Computed values

r2SCAN predicts that SnSr3Li4GeN6 in Cm, No. 8 has a total (electronic + ionic) dielectric constant of 21.7.

HSE06 gives Hg3CdSSeTe2 in Cm, No. 8 a volume per atom of 31.2 Å³ per atom.

GFN1-xTB (tight binding) gives Sn2Si3Ge5 in R3m an elastic tensor component C44 of 25.63 GPa, a Poisson's ratio (Voigt–Reuss–Hill average) of 0.305, a Vickers hardness (empirical model) of 4.604 GPa, an aggregate compressional wave velocity VP of 4.880 km/s, a S-wave velocity of the polycrystalline material of 2.584 km/s and a Debye temperature (elastic) of 294.4 K.

optB88-vdW predicts that Ni8Pd in I4/mmm, No. 139 has a near-Fermi-level density of states (DOS, window half-width ≈ 0.2 eV) of 1.666 states/eV per atom, a spin polarization near the Fermi level of -79.34 % and a maximum spin magnetic moment on a single atom of 0.638 Bohr magnetons.

GW (G₀W₀@HSE06) predicts that Sn2CdMgO6 in Pm, No. 6 has a calculated bandgap energy of 3.57 eV.

PET-MAD-S 1.6 (machine-learned potential) gives CuAgCaSi2 in I-4m2, No. 119 (at a pressure of 6 GPa) a softest optical mode frequency at q = 0 (negative if unstable) of 114.5 1/cm.

PET-OMat-S (machine-learned potential) predicts that Ta2Ru2CN in Pm has a softest optical mode frequency at q = 0 (negative if unstable) of 90.26 1/cm.

r2SCAN gives ordered Ga0.5Al0.5As in Pmm2, No. 25 (at the lattice parameters of GaAlP2) a calculated smallest valence-to-conduction band gap at the same k-point of 1.487 eV.

r²SCAN+D3(BJ)+SOC predicts that AgCsI2 in P4/nmm, No. 129 has a formation energy of -1.20 eV per atom.

RPA@r²SCAN predicts that HfTaC2 in R3m, No. 160 (remark: doubtful: it includes the strain energy of another functional's geometry) has a formation energy of -0.63 eV per atom.

PBEsol gives Ti2As in I4/mmm, No. 139 a volume per atom of 15.5 Å³ per atom.

PBEsol predicts that InAg2F5 in Immm, No. 71 (remark: doubtful) has a directional harmonic mean hole mass ⟨1/mh*⟩⁻¹ of 4.099 m0.